{"formula": "α-Al2O3", "case": "Tc replacing Al, spin-1 center in the 0 charge state, symmetry close to C1", "xc": "r²SCAN on HSE06 geometries", "total spin-up minus spin-down population of the Al atoms [electrons]": 0.03, "total spin-up minus spin-down population of the O atoms [electrons]": 0.36, "total spin-up minus spin-down population of the Tc atoms [electrons]": 1.61}
{"formula": "wurtzite AlN", "case": "Sb replacing N, charge state +2, S = 1, approximately Cs symmetry", "xc": "hybrid DFT (HSE06)", "total spin-up minus spin-down population of the Al atoms [electrons]": 0.35, "total spin-up minus spin-down population of the N atoms [electrons]": 0.77, "total spin-up minus spin-down population of the Sb atoms [electrons]": 0.88}